Computed values

| formula | system | functional | remark | segregation energy from an interstitial site in bulk Ru (negative if bound) [eV] |
|---|---|---|---|---|
| N at the (10-13)[1-210] symmetric tilt grain boundary of hcp Ru | most stable interstitial segregation site, A = 0.67 nm² per solute atom | DFT-r2SCAN | this method missed its lab check | -1.35 |